DFT results

Q: What does r²SCAN give for monoclinic CuNi2O3 in C2/m?
A: The formation energy from the elements is -1.01 eV/atom.

Q: What does r²SCAN give for SrNi2B2 in Cmcm?
A: The volume is 15.0 Å^3/atom.